| crystal | system | theory | remark | result |
|---|---|---|---|---|
| amorphous InGaZnO4 quenched at 3 K/ps | In atom (bonded to 6 O; 3.72 Å from the defect) at an O vacancy holding two H (charge 0; as two H on metals; the missing O was bonded to 2 In and 1 Ga; nearest metals Ga at 1.9 Å, In at 2.0 Å, In at 2.5 Å, Zn at 3.1 Å and Ga at 3.4 Å) | r²SCAN | such values missed their lab check, which had only other elements; a learned potential made the glass | ¹¹⁵In quadrupolar coupling constant C_Q -236 MHz; asymmetry parameter of the nuclear quadrupole interaction 0.85 |
| In-Ga-Zn oxide (amorphous, 3:1:2 metal atomic ratio) | In atom (bonded to 5 O; 3.38 Å from the defect) at an O vacancy (charge +2; the missing O was bonded to 3 In and 1 Zn; nearest metals In at 2.4 Å, In at 2.4 Å, In at 2.4 Å, Zn at 2.9 Å and In at 3.2 Å) | LAK on r2SCAN geometries | such values missed their lab check, which had only other elements; a learned potential made the glass | ¹¹⁵In quadrupolar coupling constant C_Q 156 MHz |
| amorphous ternary oxide containing indium and gallium in a mole ratio of 3 to 1 | In atom (with a share of the trapped electrons; neighbours O at 2.12, 2.14, 2.16 and 2.27 Å; nearest metal In at 2.86 Å; 4.28 Å from the defect) at interstitial H (charge -1; as a hydroxyl; nearest metals Ga at 2.4 Å, Ga at 2.5 Å, In at 2.7 Å, Ga at 2.8 Å and In at 3.0 Å) | HSE06 on r2SCAN geometries | such values missed their lab check, which had only other elements; a learned potential made the glass; it may ionize in a larger cell; metals trap two of the electrons, and in HSE06 such forms are almost never as stable as charge +1; includes a lasting rearrangement of the glass | ¹¹⁵In quadrupolar coupling constant C_Q -64 MHz; asymmetry parameter of the nuclear quadrupole interaction 0.72 |
| amorphous ternary oxide containing indium and zinc in a mole ratio of 1 to 3 | In atom (bonded to 5 O; 2.20 Å from the defect) at an O vacancy (charge +2; the missing O was bonded to 2 In and 2 Zn; nearest metals In at 2.2 Å, Zn at 2.5 Å, Zn at 2.5 Å, In at 2.7 Å and In at 3.2 Å) | LAK on r2SCAN geometries | such values missed their lab check, which had only other elements; a learned potential made the glass | ¹¹⁵In quadrupolar coupling constant C_Q 258 MHz |
| In-Ga-Zn oxide (amorphous, 5:1:3 metal atomic ratio) | In atom (bonded to 6 O at 2.12 to 2.44 Å), sample 3, generated by quenching, no defect introduced | LAK on r2SCAN geometries | such values missed their lab check, which had only other elements; a learned potential made the glass | ¹¹⁵In quadrupolar coupling constant C_Q 194 MHz |
| amorphous In2O3 | In atom (bonded to 6 O at 2.03 to 2.32 Å), sample 2, generated by quenching, no defect introduced | LAK on r2SCAN geometries | such values missed their lab check, which had only other elements; a learned potential made the glass | ¹¹⁵In quadrupolar coupling constant C_Q -258 MHz |
| In-Ga-Zn oxide (amorphous, 4:2:3 metal atomic ratio) | In atom (bonded to 6 O; 2.60 Å from the defect) at interstitial H (charge -1; as a hydroxyl; nearest metals In at 2.6 Å, In at 2.8 Å, Zn at 2.8 Å, In at 2.9 Å and Zn at 3.0 Å) | HSE06 on r2SCAN geometries | such values missed their lab check, which had only other elements; a learned potential made the glass; it may ionize in a larger cell; metals trap two of the electrons, and in HSE06 such forms are almost never as stable as charge +1 | ¹¹⁵In quadrupolar coupling constant C_Q 204 MHz |
| amorphous ternary oxide containing indium and zinc in a mole ratio of 5 to 1 | In atom (bonded to 5 O; to 6 O without the defect; 3.72 Å from the defect) at an O vacancy (charge +2; the missing O was bonded to 4 In; nearest metals In at 2.3 Å, In at 2.5 Å, In at 2.6 Å, In at 2.7 Å and Zn at 3.2 Å) | r²SCAN | such values missed their lab check, which had only other elements; a learned potential made the glass; the sign means little, as η is near 1 | ¹¹⁵In quadrupolar coupling constant C_Q -166 MHz; asymmetry parameter of the nuclear quadrupole interaction 0.96 |
| In-Ga-Zn oxide (amorphous, 2:2:1 metal atomic ratio) | In atom (bonded to 5 O at 2.06 to 2.28 Å), sample 3, generated by quenching, no defect introduced | r²SCAN | such values missed their lab check, which had only other elements; a learned potential made the glass | ¹¹⁵In quadrupolar coupling constant C_Q -179 MHz; asymmetry parameter of the nuclear quadrupole interaction 0.49 |
| amorphous ternary oxide containing indium and zinc in a mole ratio of 1 to 2 | In atom (bonded to 6 O; 3.81 Å from the defect) at an O vacancy (charge 0; the missing O was bonded to 1 In and 3 Zn; nearest metals In at 1.3 Å, Zn at 1.7 Å, Zn at 2.4 Å, Zn at 2.6 Å and Zn at 3.5 Å) | LAK on r2SCAN geometries | such values missed their lab check, which had only other elements; a learned potential made the glass | ¹¹⁵In quadrupolar coupling constant C_Q -168 MHz |
| In-Ga-Zn oxide (amorphous, 2:1:2 metal atomic ratio) | In atom (bonded to 6 O; to 4 O without the defect; 3.13 Å from the defect) at an O vacancy (charge +2; the missing O was bonded to 1 In, 1 Ga and 1 Zn; nearest metals Zn at 2.3 Å, Ga at 2.7 Å, In at 3.0 Å, In at 3.1 Å and Ga at 3.4 Å) | r²SCAN | such values missed their lab check, which had only other elements; a learned potential made the glass | ¹¹⁵In quadrupolar coupling constant C_Q -197 MHz; asymmetry parameter of the nuclear quadrupole interaction 0.47 |
| In-Ga-Zn oxide (amorphous, 4:1:1 metal atomic ratio) | In atom (bonded to 5 O at 2.09 to 2.24 Å), sample 4, generated by quenching, no defect introduced | r²SCAN | such values missed their lab check, which had only other elements; a learned potential made the glass | ¹¹⁵In quadrupolar coupling constant C_Q 184 MHz; asymmetry parameter of the nuclear quadrupole interaction 0.38 |
| amorphous In-Ga-Zn oxide (In:Ga:Zn = 10:1:1) | In atom (bonded to 5 O at 2.05 to 2.20 Å), defect-free, quenched sample 2 | r2SCAN with semicore states | such values missed their lab check, which had only other elements; a learned potential made the glass; the sign means little, as η is near 1 | ¹¹⁵In quadrupolar coupling constant C_Q 239 MHz |
| amorphous ternary oxide containing indium and gallium in a mole ratio of 2 to 1 | In atom (bonded to 5 O; 2.66 Å from the defect) at an O vacancy holding one H (charge +1; as H on metal; the missing O was bonded to 1 In and 2 Ga; nearest metals Ga at 2.1 Å, Ga at 2.5 Å, In at 3.1 Å, Ga at 3.2 Å and Ga at 3.6 Å) | LAK on r2SCAN geometries | such values missed their lab check, which had only other elements; a learned potential made the glass | ¹¹⁵In quadrupolar coupling constant C_Q 187 MHz |
| In-Ga-Zn oxide (amorphous, 2:1:1 metal atomic ratio) | In atom (bonded to 5 O; 3.18 Å from the defect) at interstitial H (charge -1; as a hydroxyl; nearest metals Zn at 2.3 Å, In at 2.6 Å, In at 2.7 Å, In at 3.0 Å and In at 3.0 Å) | LAK on r2SCAN geometries | such values missed their lab check, which had only other elements; a learned potential made the glass; it may ionize in a larger cell; metals trap two of the electrons, and in HSE06 such forms are almost never as stable as charge +1 | ¹¹⁵In quadrupolar coupling constant C_Q 223 MHz |
| amorphous ternary oxide containing indium and gallium in a mole ratio of 1 to 1 | In atom (bonded to 5 O; 2.97 Å from the defect) at interstitial H (charge +1; as a hydroxyl; nearest metals Ga at 2.4 Å, In at 2.6 Å, Ga at 2.9 Å, In at 3.0 Å and In at 3.2 Å) | r²SCAN | such values missed their lab check, which had only other elements; a learned potential made the glass | ¹¹⁵In quadrupolar coupling constant C_Q 240 MHz; asymmetry parameter of the nuclear quadrupole interaction 0.82 |
| amorphous ternary oxide containing indium and zinc in a mole ratio of 2 to 1 | In atom (neighbours O at 2.02, 2.05, 2.09 and 2.13 Å; nearest metal In at 3.22 Å; 2.42 Å from the defect) at an O vacancy (charge +2; the missing O was bonded to 3 In; nearest metals In at 2.2 Å, In at 2.4 Å, In at 2.6 Å, In at 3.2 Å and Zn at 3.3 Å) | LAK on r2SCAN geometries | such values missed their lab check, which had only other elements; a learned potential made the glass; the sign means little, as η is near 1 | ¹¹⁵In quadrupolar coupling constant C_Q 202 MHz; asymmetry parameter of the nuclear quadrupole interaction 0.98 |
| In-Ga-Zn oxide (amorphous, 1:3:6 metal atomic ratio) | In atom (bonded to 5 O at 2.08 to 2.19 Å), sample 2, generated by quenching, no defect introduced | r²SCAN | such values missed their lab check, which had only other elements; a learned potential made the glass | ¹¹⁵In quadrupolar coupling constant C_Q 154 MHz; asymmetry parameter of the nuclear quadrupole interaction 0.35 |